non-crystalline HfO2 carrying 6.7 OH per nm² of surface, surface O atom (bonded to H and Hf, and to Hf of the adsorbate; donating an H bond to O; level with the adsorbate-free surface's top heavy atom) beside intact adsorbed HfCp(NMe2)3, coverage 0.84 per nm²
functional: r²SCAN on r²SCAN+rVV10 geometries
remark: one small patch, and a learned potential made the glass; at best metastable, as a reacted form is lower; a bond of the surface opens
Bader charge on O in the ground state: -1.33 e
q_Bader(O) with the core hole (hole charge included): -1.04 e

monoclinic ZrO2 (No. 14), F interstitial (F(i)), charge -1, atom: O with 3 Zr at 2.07 to 2.14 Å, 1 F at 2.28 Å and 2 O at 2.48 to 2.65 Å, 2.3 Å from the defect
functional: DFT-r2SCAN
ground-state Bader charge of O: -1.27 e
change in O Bader charge relative to the perfect crystal: 0.03 e

non-crystalline SiO2 carrying 4.1 OH per nm² of surface, O atom (in a molecule with no bond to the surface; bonded to C; accepting 2 H bonds from O) of intact adsorbed benzaldehyde, coverage 0.69 per nm²
functional: r²SCAN on r²SCAN+rVV10 geometries
remark: one small patch, and a learned potential made the glass; the surface is metastable, as it has a lower form; at best metastable, as a reacted form is lower
Bader charge on O in the ground state: -1.19 e
q_Bader(O) with the core hole (hole charge included): -0.71 e
change in adsorbate Bader electron population from the ground state to the core-hole state (overestimates electron transfer): 0.11

rutile GeO2 (P42/mnm), vacancy of O, charge 0, atom: O with 3 Ge at 1.81 to 1.89 Å, 3.9 Å from the defect
functional: DFT-r2SCAN
remark: the vacancy's electrons may be shared out unevenly
ground-state Bader charge of O: -1.31 e
change in O Bader charge relative to the perfect crystal: -0.02 e

gaseous octamethylcyclotetrasiloxane (OMCTS), O atom (bonded to 2 Si; one of 4 alike), isolated molecule
functional: r²SCAN on r²SCAN+rVV10 geometries
Bader charge on O in the ground state: -1.64 e
q_Bader(O) with the core hole (hole charge included): -0.92 e

Pd2Si (No. 189), O interstitial (O(i)), most stable site, O next to 2 Si, host Si displaced off the lattice sites
functional: DFT-r2SCAN
O Bader charge: -1.58 e
volume of the O atom's Bader basin: 10.6 Å³

α-Al2O3 (0001) (hydroxylated, bridging OH: 15.3 nm⁻²), surface O atom (bonded to H and 2 Al, and to Ti of the adsorbate; 0.1 Å above the adsorbate-free surface's top heavy atom; one of 2 alike) beside the adsorbed product of the step O-H* + Ti(OiPr)4 → O-Ti(OiPr)3* + iPrOH, coverage 0.73 per nm²
functional: r²SCAN on r²SCAN+rVV10 geometries
remark: the product may have lower forms
Bader charge on O in the ground state: -1.45 e
q_Bader(O) with the core hole (hole charge included): -0.90 e

AlTi2C (No. 194), O bound to the C vacancy, O next to 6 Ti
functional: DFT-r2SCAN
O Bader charge: -1.46 e
volume of the O atom's Bader basin: 10.1 Å³

ordered Hf0.5Zr0.5O2 (No. 7), complex of Ga on the Hf site and a missing O atom (Ga(Hf)–v(O)), polar orthorhombic phase, Hf and Zr in alternate (001) planes, charge +1, on the O site with 2 Hf at 2.04 to 2.14 Å and 1 Zr at 2.17 Å
functional: DFT-r2SCAN
net Bader charge of one oxygen atom located 3.7 Å from the centre of the defect: -1.32 e
mean QTAIM charge q(O) of 2 atoms 4.0 Å from the centre of the defect: -1.32 e
net Bader charge of one oxygen atom located 5.0 Å from the centre of the defect: -1.31 e

ZnGaInO4 (No. 10), complex of Al on the Zn site and an O self-interstitial (Al(Zn)–O(i)), Ga and Zn ordered in rows, charge +1, on the O site with 2 Ga at 1.89 to 1.90 Å and 2 Zn at 1.99 to 2.34 Å
functional: DFT-r2SCAN
net Bader charge of one oxygen atom located 2.8 Å from the centre of the defect: -1.41 e
net Bader charge of one zinc atom located 3.0 Å from the centre of the defect: 1.32 e
net Bader charge of one gallium atom located 3.0 Å from the centre of the defect: 1.90 e
net Bader charge of one gallium atom located 3.2 Å from the centre of the defect: 1.94 e
net Bader charge of one oxygen atom located 3.3 Å from the centre of the defect: -1.29 e
net Bader charge of one gallium atom located 3.3 Å from the centre of the defect: 1.93 e

rutile SnO2, C on the O site (C(O)), charge +2, atom: O with 1 C at 1.28 Å and 2 Sn at 2.14 to 2.43 Å, 1.3 Å from the defect
functional: DFT-r2SCAN
remark: the vacancy's electrons may be shared out unevenly
ground-state Bader charge of O: -1.26 e
change in O Bader charge relative to the perfect crystal: 0.03 e

Si(100)-(2×1), with one H on each dimer atom, O atom (in O3Ru; bonded to Ru, and to 2 Si of the surface; one of 2 alike) of reacted RuO4 (split into O2Ru (on Si) and 2 × O (on Si)), coverage 0.85 per nm²
functional: r²SCAN on r²SCAN+rVV10 geometries
remark: other products may be lower
Bader charge on O in the ground state: -1.60 e
q_Bader(O) with the core hole (hole charge included): -0.99 e
change in adsorbate Bader electron population from the ground state to the core-hole state (overestimates electron transfer): 0.39

bare Rh(111), O atom (bonded to C, and to Rh of the surface) of intact adsorbed acetic acid, coverage 1.01 per nm²
functional: r²SCAN on r²SCAN+rVV10 geometries
Bader charge on O in the ground state: -1.17 e
q_Bader(O) with the core hole (hole charge included): -0.73 e
change in adsorbate Bader electron population from the ground state to the core-hole state (overestimates electron transfer): 0.56

clean Cu(111) surface, O atom (bonded to H and O) of intact adsorbed H2O2, coverage 1.14 per nm²
functional: r²SCAN on r²SCAN+rVV10 geometries
remark: at best metastable, as a reacted form is lower
Bader charge on O in the ground state: -0.59 e
q_Bader(O) with the core hole (hole charge included): -0.51 e
change in adsorbate Bader electron population from the ground state to the core-hole state (overestimates electron transfer): 0.83

clean CoSi2(111) surface with Si–Co–Si trilayer termination, O atom (in C5O5W; bonded to C; one of 5 alike) of reacted W(CO)6 (split into C5O5W (on Co and Si) and CO (on Co)), coverage 0.91 per nm²
functional: r²SCAN on r²SCAN+rVV10 geometries
remark: other products may be lower
Bader charge on O in the ground state: -1.11 e
initial-state ΔBE(O 1s) range across like atoms (max − min): 0.33 eV

monoclinic Ga2O3, complex of S on the O site and an O self-interstitial (S(O)–O(i)), charge 0, on the O site with 3 Ga at 1.84 to 1.94 Å
functional: DFT-r2SCAN
net Bader charge of one oxygen atom located 0.8 Å from the centre of the defect: -1.32 e
Ga Bader charge averaged over 2 atoms of the type with the lower signed value among 2 types 2.5 Å from the defect center: 1.90 e
2-atom average QTAIM charge for the higher-valued of 2 kinds of Ga site 2.5 Å from the defect centre: 1.96 e
mean QTAIM charge q(O) of 2 atoms 2.6 Å from the centre of the defect: -1.30 e
net Bader charge of one gallium atom located 2.7 Å from the centre of the defect: 1.79 e
mean QTAIM charge q(O) of 2 atoms 2.7 Å from the centre of the defect: -1.29 e

bare W(110), O atom (in C5MoO5; bonded to C, and to W of the surface) of the adsorbed product of the step Mo(CO)6 → Mo(CO)5* + CO*, coverage 0.88 per nm²
functional: r²SCAN on r²SCAN+rVV10 geometries
remark: the product may have lower forms
Bader charge on O in the ground state: -1.13 e
q_Bader(O) with the core hole (hole charge included): -0.75 e
change in adsorbate Bader electron population from the ground state to the core-hole state (overestimates electron transfer): 0.86

Mo(110) slab with a p(2×1) array of O adatoms in threefold-coordinated hollows (½ monolayer), surface O atom (bonded to 3 Mo, and to Mo of the adsorbate; 0.1 Å above the adsorbate-free surface's top heavy atom) beside intact adsorbed MoO2Cl2, coverage 0.89 per nm²
functional: r²SCAN on r²SCAN+rVV10 geometries
remark: partly dissociated, with a bond stretched by over 18%
Bader charge on O in the ground state: -1.12 e
q_Bader(O) with the core hole (hole charge included): -0.77 e

pristine NiAl (110) facet, O atom (in CO; bonded to C) of reacted COS (split into CO (on Ni) and S (on Al and Ni)), coverage 1.08 per nm²
functional: r²SCAN on r²SCAN+rVV10 geometries
remark: other products may be lower
Bader charge on O in the ground state: -1.14 e
q_Bader(O) with the core hole (hole charge included): -0.72 e
change in adsorbate Bader electron population from the ground state to the core-hole state (overestimates electron transfer): 0.99

bixbyite In2O3 (No. 206), complex of Ga on the In site and a F interstitial (Ga(In)–F(i)), charge -1, on the In site with 6 O at 2.18 Å
functional: DFT-r2SCAN
net Bader charge of one oxygen atom located 0.8 Å from the centre of the defect: -1.29 e
net Bader charge of one indium atom located 1.9 Å from the centre of the defect: 1.98 e
net Bader charge of one oxygen atom located 2.3 Å from the centre of the defect: -1.29 e
net Bader charge of one indium atom located 2.3 Å from the centre of the defect: 1.99 e
mean QTAIM charge q(O) of 2 atoms 2.7 Å from the centre of the defect: -1.29 e
net Bader charge of one oxygen atom located 2.8 Å from the centre of the defect: -1.28 e

bare C54-TiSi2(001), O atom (in ClMoO2; bonded to Mo, and to Si and Ti of the surface) of reacted MoO2Cl2 (split into ClMoO2 (on Si and Ti) and Cl (on Ti)), coverage 0.64 per nm²
functional: r²SCAN on r²SCAN+rVV10 geometries
remark: the thin slab distorts; the surface is metastable, as it has a lower form; other products may be lower
Bader charge on O in the ground state: -1.31 e
q_Bader(O) with the core hole (hole charge included): -0.86 e
change in adsorbate Bader electron population from the ground state to the core-hole state (overestimates electron transfer): 0.69

clean Ru(0001) surface, O atom (bonded to C, and to Ru of the surface; one of 3 alike) of intact adsorbed tricarbonyl(2,3-dimethylbutadiene)ruthenium, coverage 0.99 per nm²
functional: r²SCAN on r²SCAN+rVV10 geometries
remark: at best metastable, as a reacted form is lower
Bader charge on O in the ground state: -1.13 e
q_Bader(O) with the core hole (hole charge included): -0.75 e
change in adsorbate Bader electron population from the ground state to the core-hole state (overestimates electron transfer): 0.85
initial-state ΔBE(O 1s) range across like atoms (max − min): 0.08 eV

periclase (MgO), complex of B on the Mg site and a H interstitial (B(Mg)–H(i)), charge +2
functional: DFT-r2SCAN
mean QTAIM charge q(O) of 2 atoms 1.7 Å from the centre of the defect: -1.66 e
net Bader charge of one oxygen atom located 1.9 Å from the centre of the defect: -1.52 e
net Bader charge of one oxygen atom located 2.0 Å from the centre of the defect: -1.66 e
mean QTAIM charge q(O) of 2 atoms 2.3 Å from the centre of the defect: -1.63 e
mean QTAIM charge q(Mg) of 2 atoms 2.8 Å from the centre of the defect: 1.67 e
mean QTAIM charge q(Mg) of 3 atoms 3.0 Å from the centre of the defect: 1.67 e

tetragonal TiSrO3, missing O atom (v(O)), charge +2, on the O site with 2 Ti at 1.96 Å and 4 Sr at 2.76 Å, atom: O with 2 Ti at 1.78 to 2.08 Å and 4 Sr at 2.78 to 2.83 Å, 3.9 Å from the defect
functional: DFT-r2SCAN
ground-state Bader charge of O: -1.25 e
change in O Bader charge relative to the perfect crystal: 0.06 e

Al2Cu (No. 140), O(i) migration, at the highest saddle for diffusion along [001], O next to 3 Al
functional: DFT-r2SCAN
O Bader charge: -1.76 e
volume of the O atom's Bader basin: 12.5 Å³

orthorhombic Hf0.5Zr0.5O2 between W(001) electrodes with 6.0 more O per nm², O atom (bonded to 2 Hf at 2.02 to 2.17 Å and 1 W at 2.07 Å; 2.5 Å from the defect's centre; 1.9 Å into the orthorhombic Hf0.5Zr0.5O2 from the electrode's outer plane that the polarization points away from) at interstitial O (in the electrode's outer plane that the polarization points away from) in a stack
functional: DFT-r2SCAN
remark: one small model of the interface; the stack has a lower, rebuilt form
Bader charge on O in the ground state: -1.28 e
occupancy gain of the atom carrying the core hole (states within about ±1 eV of E_F): -0.02

pristine RuAl (110) facet, O atom (in OH; bonded to H, and to Al and 2 Ru of the surface; one of 2 alike) of reacted H2O2 (split into 2 × OH (on Al and Ru)), coverage 1.00 per nm²
functional: r²SCAN on r²SCAN+rVV10 geometries
remark: other products may be lower
Bader charge on O in the ground state: -1.40 e
q_Bader(O) with the core hole (hole charge included): -1.03 e
change in adsorbate Bader electron population from the ground state to the core-hole state (overestimates electron transfer): 0.43

4H-SiC (No. 186), complex of a F interstitial and an O interstitial (F(i)–O(i)), 4H polytype, charge -1, on the C site with 4 Si at 1.88 to 1.90 Å, atom: O with 1 C at 1.43 Å and 2 Si at 1.63 to 1.91 Å, part of the defect
functional: DFT-r2SCAN
ground-state Bader charge of O: -1.44 e

rhombohedral perovskite AlLaO3, missing La atom (v(La)), charge -3
functional: DFT-r2SCAN
mean QTAIM charge q(O) of 3 atoms 2.7 Å from the centre of the defect: -1.56 e
mean QTAIM charge q(O) of 6 atoms 2.8 Å from the centre of the defect: -1.55 e
mean QTAIM charge q(O) of 3 atoms 2.9 Å from the centre of the defect: -1.55 e
mean QTAIM charge q(Al) of 5 atoms 3.2 Å from the centre of the defect: 2.52 e

single O atom inserted into amorphous Ta50N32O18, in one cell, at the most stable site, with nearby atoms Ta 2.00, Ta 2.09, Ta 2.11, Ta 2.17 Å away
functional: DFT-r2SCAN
remark: a learned potential made the glass
q_Bader(O): -1.28 e
partial atomic volume Ω_O (rough estimate): 5.6 Å³
maximum atomic displacement in the host (occurring for N): 0.72 angstrom

zincite (ZnO), F on the O site (F(O)), charge +1, atom: O with 4 Zn at 1.93 to 1.99 Å, 3.2 Å from the defect
functional: DFT-r2SCAN
ground-state Bader charge of O: -1.27 e
change in O Bader charge relative to the perfect crystal: 0.00 e

diamond-cubic Ge, complex of S on a lattice site and an O interstitial (S(Ge)–O(i)), at the measured lattice, charge 0, atom: O with 2 Ge at 1.77 to 1.81 Å, part of the defect
functional: DFT-r2SCAN
ground-state Bader charge of O: -1.20 e